Relaxed structures from a DFT study of CoCl2 adsorbed on Co/Si-terminated CoSi(100) precovered with 15.4 H per nm²

They can include metastable forms and reference structures, such as a clean host or a free molecule. Learned potentials proposed many of the starting structures, and made any amorphous part.

A slab (Cl2Co49H18Si48), relaxed in rev-vdW-DF2 with the first 48 atoms held:
117
Lattice="12.4992 0 0 -3.1248 9.3744 0 0 0 25" pbc="T T F"
Co 0 2.219 6
Co 6.25 2.219 6
Co 3.125 5.344 6
Co 9.374 5.344 6
Co 0 8.469 6
Co 6.25 8.469 6
Si 0.983 0 6.055
Si 7.232 0 6.055
Si 4.107 3.125 6.055
Si 10.357 3.125 6.055
Si 0.983 6.25 6.055
Si 7.232 6.25 6.055
Si 4.687 0.58 6.874
Si 10.937 0.58 6.874
Co 2.468 1.562 6.929
Co 8.718 1.562 6.929
Si 1.562 3.704 6.874
Si 7.812 3.704 6.874
Co -0.657 4.687 6.929
Co 5.593 4.687 6.929
Si -1.562 6.829 6.874
Si 4.687 6.829 6.874
Co 2.468 7.812 6.929
Co 8.718 7.812 6.929
Co 4.687 2.468 8.21
Co 10.937 2.468 8.21
Co 1.562 5.593 8.21
Co 7.812 5.593 8.21
Co -1.562 8.718 8.21
Co 4.687 8.718 8.21
Si 0.58 1.562 8.264
Si 6.829 1.562 8.264
Si 3.704 4.687 8.264
Si 9.954 4.687 8.264
Si 0.58 7.812 8.264
Si 6.829 7.812 8.264
Co 5.344 0 9.139
Co 11.594 0 9.139
Si 3.125 0.983 9.084
Si 9.374 0.983 9.084
Co 2.219 3.125 9.139
Co 8.469 3.125 9.139
Si 0 4.107 9.084
Si 6.25 4.107 9.084
Co -0.906 6.25 9.139
Co 5.344 6.25 9.139
Si 3.125 7.232 9.084
Si 9.374 7.232 9.084
Co -0.001 2.217 10.421
Co 6.25 2.212 10.413
Co 3.121 5.33 10.434
Co 9.366 5.33 10.433
Co -0.003 8.453 10.424
Co 6.25 8.459 10.438
Si 0.993 0.012 10.478
Si 7.243 0.011 10.471
Si 4.113 3.121 10.472
Si 10.363 3.142 10.485
Si 0.99 6.253 10.479
Si 7.235 6.257 10.473
Si 4.682 0.554 11.273
Si 10.938 0.571 11.294
Si 1.555 3.689 11.291
Si 7.798 3.702 11.285
Si -1.558 6.824 11.271
Si 4.686 6.808 11.297
Co 8.761 7.812 11.327
Co 2.492 1.57 11.363
Co 8.736 1.589 11.351
Co -0.65 4.679 11.381
Co 5.585 4.671 11.359
Co 2.51 7.802 11.35
Co 4.756 2.424 12.619
Co 10.997 2.469 12.64
Co 1.586 5.577 12.631
Co 7.775 5.569 12.619
Co 4.71 8.707 12.638
Si 0.571 1.483 12.699
Si 6.837 1.486 12.706
Si 3.693 4.624 12.739
Si 0.583 7.739 12.714
Si 6.827 7.769 12.71
Co -1.524 8.708 12.657
Si 9.911 4.676 12.796
Si 3.184 0.902 13.512
Si 9.418 0.943 13.481
Si 6.251 4.013 13.527
Si 0.029 4.06 13.537
Co -0.941 6.175 13.488
Si 9.498 7.139 13.49
Co 2.123 9.274 13.483
Co 8.368 9.317 13.484
Co 2.181 3.052 13.568
Co 8.412 3.08 13.57
Co 5.262 6.147 13.553
Si 3.178 7.183 13.553
H 5.114 2.857 14.104
H 11.4 2.916 14.124
H 2.008 6.091 14.114
H -1.192 9.213 14.116
H 5.112 9.171 14.099
H 7.795 5.772 14.237
H 3.128 4 14.35
H 9.332 3.997 14.403
H 4.482 0.413 14.71
H 2.52 1.939 14.677
H 8.746 1.968 14.669
H 1.195 3.413 14.703
H 7.438 3.44 14.713
H 5.516 5.014 14.671
H -0.69 5.149 14.672
H 4.417 6.632 14.747
Co 7.705 7.255 14.749
H 2.504 8.252 14.673
H -1.027 6.898 14.78
Cl 8.314 9.149 15.74
Cl 7.349 6.048 16.517

A slab (Cl2Co49H18Si48, net moment 2.1 μB), relaxed in rev-vdW-DF2 with the first 48 atoms held:
117
Lattice="12.4992 0 0 -3.1248 9.3744 0 0 0 25" pbc="T T F"
Co 0 2.219 6
Co 6.25 2.219 6
Co 3.125 5.344 6
Co 9.374 5.344 6
Co 0 8.469 6
Co 6.25 8.469 6
Si 0.983 0 6.055
Si 7.232 0 6.055
Si 4.107 3.125 6.055
Si 10.357 3.125 6.055
Si 0.983 6.25 6.055
Si 7.232 6.25 6.055
Si 4.687 0.58 6.874
Si 10.937 0.58 6.874
Co 2.468 1.562 6.929
Co 8.718 1.562 6.929
Si 1.562 3.704 6.874
Si 7.812 3.704 6.874
Co -0.657 4.687 6.929
Co 5.593 4.687 6.929
Si -1.562 6.829 6.874
Si 4.687 6.829 6.874
Co 2.468 7.812 6.929
Co 8.718 7.812 6.929
Co 4.687 2.468 8.21
Co 10.937 2.468 8.21
Co 1.562 5.593 8.21
Co 7.812 5.593 8.21
Co -1.562 8.718 8.21
Co 4.687 8.718 8.21
Si 0.58 1.562 8.264
Si 6.829 1.562 8.264
Si 3.704 4.687 8.264
Si 9.954 4.687 8.264
Si 0.58 7.812 8.264
Si 6.829 7.812 8.264
Co 5.344 0 9.139
Co 11.594 0 9.139
Si 3.125 0.983 9.084
Si 9.374 0.983 9.084
Co 2.219 3.125 9.139
Co 8.469 3.125 9.139
Si 0 4.107 9.084
Si 6.25 4.107 9.084
Co -0.906 6.25 9.139
Co 5.344 6.25 9.139
Si 3.125 7.232 9.084
Si 9.374 7.232 9.084
Co 0.007 2.212 10.424
Co 6.247 2.213 10.415
Co 9.369 5.329 10.421
Co 3.119 5.351 10.43
Co -0.019 8.453 10.424
Co 6.248 8.46 10.426
Si 7.238 0.018 10.475
Si 4.113 3.144 10.478
Si 10.371 3.127 10.481
Si 7.236 6.24 10.502
Si 0.987 6.26 10.483
Si -2.151 9.369 10.474
Si 4.675 0.578 11.278
Si 10.94 0.555 11.291
Co 2.478 1.549 11.321
Co 8.756 1.557 11.347
Si 1.576 3.694 11.306
Si 7.803 3.689 11.285
Si -1.568 6.795 11.29
Si 4.685 6.819 11.292
Co -0.602 4.67 11.352
Co 5.608 4.69 11.361
Co 2.479 7.824 11.363
Co 8.731 7.778 11.379
Co 4.709 2.478 12.601
Co 11.031 2.458 12.639
Co 4.702 8.72 12.616
Si 6.807 1.569 12.729
Si 9.964 4.608 12.712
Co 7.818 5.515 12.679
Co 1.623 5.618 12.657
Si 0.559 7.774 12.745
Co -1.571 8.686 12.651
Si 0.611 1.489 12.755
Si 3.737 4.627 12.75
Si 6.812 7.741 12.751
Si 3.101 0.839 13.446
Si 9.434 0.935 13.507
Co 2.223 3.03 13.492
Co 8.476 3.044 13.455
Si 0.101 4.05 13.533
Co -0.996 6.131 13.488
Si 3.149 7.223 13.53
Co 8.366 9.263 13.489
Co 2.177 9.351 13.484
Co 5.3 6.207 13.567
Si 9.418 7.152 13.564
Si 6.303 3.927 13.688
H 11.377 2.917 14.107
H 1.981 6.036 14.13
H 8.306 6.048 14.14
H -1.331 9.086 14.12
H 5.105 9.221 14.085
H 6.248 7.106 14.385
H 8.671 2.011 14.641
H 2.409 8.233 14.648
H 10.711 0.416 14.705
H 1.225 3.259 14.662
H 8.621 3.817 14.707
H -0.589 5.089 14.668
H 5.572 5.304 14.729
H 4.336 6.526 14.712
H -1.791 6.609 14.715
H 8.751 8.217 14.683
H 5.457 0.829 14.781
H 3.117 3.244 14.788
Co 4.142 1.896 15.064
Cl 5.888 3.303 15.865
Cl 3.214 0.959 16.745

A slab (Cl2Co49H18Si48), relaxed in rev-vdW-DF2 with the first 48 atoms held:
117
Lattice="12.4992 0 0 -3.1248 9.3744 0 0 0 25" pbc="T T F"
Co 0 2.219 6
Co 6.25 2.219 6
Co 3.125 5.344 6
Co 9.374 5.344 6
Co 0 8.469 6
Co 6.25 8.469 6
Si 0.983 0 6.055
Si 7.232 0 6.055
Si 4.107 3.125 6.055
Si 10.357 3.125 6.055
Si 0.983 6.25 6.055
Si 7.232 6.25 6.055
Si 4.687 0.58 6.874
Si 10.937 0.58 6.874
Co 2.468 1.562 6.929
Co 8.718 1.562 6.929
Si 1.562 3.704 6.874
Si 7.812 3.704 6.874
Co -0.657 4.687 6.929
Co 5.593 4.687 6.929
Si -1.562 6.829 6.874
Si 4.687 6.829 6.874
Co 2.468 7.812 6.929
Co 8.718 7.812 6.929
Co 4.687 2.468 8.21
Co 10.937 2.468 8.21
Co 1.562 5.593 8.21
Co 7.812 5.593 8.21
Co -1.562 8.718 8.21
Co 4.687 8.718 8.21
Si 0.58 1.562 8.264
Si 6.829 1.562 8.264
Si 3.704 4.687 8.264
Si 9.954 4.687 8.264
Si 0.58 7.812 8.264
Si 6.829 7.812 8.264
Co 5.344 0 9.139
Co 11.594 0 9.139
Si 3.125 0.983 9.084
Si 9.374 0.983 9.084
Co 2.219 3.125 9.139
Co 8.469 3.125 9.139
Si 0 4.107 9.084
Si 6.25 4.107 9.084
Co -0.906 6.25 9.139
Co 5.344 6.25 9.139
Si 3.125 7.232 9.084
Si 9.374 7.232 9.084
Co -0.001 2.22 10.419
Co 6.251 2.213 10.418
Co 3.143 5.341 10.428
Co 9.388 5.327 10.419
Co -0.001 8.46 10.44
Co 6.26 8.461 10.428
Si 0.993 0.017 10.469
Si 7.244 0.015 10.473
Si 4.113 3.133 10.47
Si 10.364 3.144 10.484
Si 0.995 6.26 10.479
Si 7.249 6.256 10.457
Si 4.686 0.57 11.27
Si 10.937 0.58 11.294
Si 1.557 3.7 11.275
Si 7.807 3.71 11.276
Co 5.589 4.688 11.345
Si -1.558 6.828 11.275
Si 4.691 6.811 11.311
Co 8.77 7.82 11.305
Co 2.481 1.578 11.359
Co 8.715 1.589 11.37
Co -0.658 4.703 11.397
Co 2.482 7.824 11.38
Co 4.718 2.416 12.6
Co 10.993 2.481 12.643
Co 1.632 5.56 12.605
Co 7.804 5.593 12.565
Co -1.55 8.7 12.642
Co 4.735 8.7 12.615
Si 0.561 1.494 12.683
Si 6.828 1.501 12.748
Si 0.572 7.757 12.734
Si 6.835 7.78 12.662
Si 3.735 4.622 12.777
Si 9.905 4.674 12.772
Si 3.136 0.913 13.51
Si 9.428 0.942 13.489
Si 0.039 4.049 13.522
Si 6.27 4.014 13.462
Si 9.419 7.122 13.48
Si 3.175 7.2 13.529
Co 8.381 9.338 13.481
Co 2.176 3.072 13.569
Co 8.4 3.088 13.586
Co 5.354 6.113 13.611
Co -0.927 6.202 13.591
Co 2.158 9.329 13.585
H 5.131 2.947 14.093
H 11.385 2.917 14.122
H 2.021 6.074 14.074
H 5.169 9.126 14.086
H -1.215 9.22 14.11
H 6.256 0.886 14.362
H 3.121 3.997 14.376
H 9.302 4.041 14.398
H 0.026 7.133 14.368
H 4.163 6.455 14.623
H 4.306 0.325 14.719
H 2.502 1.964 14.679
H 8.759 1.967 14.679
H 1.189 3.416 14.706
H 7.444 3.463 14.72
H -0.6 5.096 14.699
H -1.825 6.603 14.747
Co 7.595 7.323 14.675
H 2.491 8.241 14.699
Cl 6.342 5.941 15.779
Cl 8.352 9.066 15.774

A slab (Cl2Co49H18Si48), relaxed in rev-vdW-DF2 with the first 48 atoms held:
117
Lattice="12.4992 0 0 -3.1248 9.3744 0 0 0 25" pbc="T T F"
Co 0 2.219 6
Co 6.25 2.219 6
Co 3.125 5.344 6
Co 9.374 5.344 6
Co 0 8.469 6
Co 6.25 8.469 6
Si 0.983 0 6.055
Si 7.232 0 6.055
Si 4.107 3.125 6.055
Si 10.357 3.125 6.055
Si 0.983 6.25 6.055
Si 7.232 6.25 6.055
Si 4.687 0.58 6.874
Si 10.937 0.58 6.874
Co 2.468 1.562 6.929
Co 8.718 1.562 6.929
Si 1.562 3.704 6.874
Si 7.812 3.704 6.874
Co -0.657 4.687 6.929
Co 5.593 4.687 6.929
Si -1.562 6.829 6.874
Si 4.687 6.829 6.874
Co 2.468 7.812 6.929
Co 8.718 7.812 6.929
Co 4.687 2.468 8.21
Co 10.937 2.468 8.21
Co 1.562 5.593 8.21
Co 7.812 5.593 8.21
Co -1.562 8.718 8.21
Co 4.687 8.718 8.21
Si 0.58 1.562 8.264
Si 6.829 1.562 8.264
Si 3.704 4.687 8.264
Si 9.954 4.687 8.264
Si 0.58 7.812 8.264
Si 6.829 7.812 8.264
Co 5.344 0 9.139
Co 11.594 0 9.139
Si 3.125 0.983 9.084
Si 9.374 0.983 9.084
Co 2.219 3.125 9.139
Co 8.469 3.125 9.139
Si 0 4.107 9.084
Si 6.25 4.107 9.084
Co -0.906 6.25 9.139
Co 5.344 6.25 9.139
Si 3.125 7.232 9.084
Si 9.374 7.232 9.084
Co 0.011 2.207 10.434
Co 6.249 2.215 10.428
Co 3.128 5.335 10.437
Co 9.38 5.33 10.422
Co 0.003 8.474 10.416
Co 6.254 8.456 10.425
Si 0.994 0.013 10.489
Si 7.241 0.012 10.476
Si 4.117 3.124 10.454
Si 10.364 3.122 10.462
Si 0.991 6.268 10.479
Si 7.249 6.258 10.473
Si 4.681 0.586 11.287
Si 10.943 0.563 11.271
Si 1.544 3.712 11.291
Si 7.813 3.695 11.278
Co -0.658 4.687 11.339
Co 5.614 4.698 11.338
Si -1.564 6.814 11.272
Si 4.697 6.822 11.313
Co 2.475 1.578 11.369
Co 8.71 1.562 11.377
Co 2.497 7.835 11.355
Co 8.748 7.817 11.375
Co 10.948 2.408 12.586
Co 4.704 2.466 12.618
Si 3.68 4.606 12.607
Co 1.517 5.624 12.636
Co 7.866 5.557 12.608
Co -1.482 8.668 12.632
Co 4.725 8.702 12.64
Si 6.815 1.524 12.748
Si 9.954 4.612 12.729
Si 0.607 7.822 12.679
Si 6.836 7.768 12.673
Si 0.593 1.518 12.805
Si 9.41 0.912 13.527
Si 3.121 1.003 13.541
Co 2.116 3.098 13.541
Si 0.001 3.993 13.455
Si 6.283 4.064 13.478
Co -0.951 6.136 13.524
Si 3.145 7.243 13.531
Si 9.47 7.155 13.532
Co 8.424 3.065 13.577
Co 5.394 6.189 13.609
Co 8.445 9.311 13.57
Co 2.167 9.366 13.588
H 0.683 6.385 13.914
H 11.344 2.89 14.064
H 5.085 3.035 14.097
H 8.35 6.081 14.103
H 5.156 9.144 14.117
H -1.083 9.207 14.114
H 6.47 7.138 14.199
H 0.003 0.862 14.386
H 6.254 0.915 14.381
H 9.369 4.01 14.359
H -0.764 5.015 14.637
Co 3.266 5.311 14.61
H 10.577 0.287 14.703
H 4.304 0.373 14.71
H 8.754 1.956 14.691
H 7.443 3.446 14.702
H 8.778 8.202 14.678
H 2.443 8.319 14.721
H -1.623 6.713 14.761
Cl 2.197 3.721 15.716
Cl 4.949 5.919 15.848
